Calculated properties

Q: What does r2SCAN+D4 give for C12H10CuN12 (P-1) (under biaxial strain of +1.5% in the (001) plane)?
A: The computed band gap is 1.82 eV.

Task: estimate the HSE06 result for Ta3Mo5 (Imm2) (at 2 GPa).
Answer: computed band gap 0.00 eV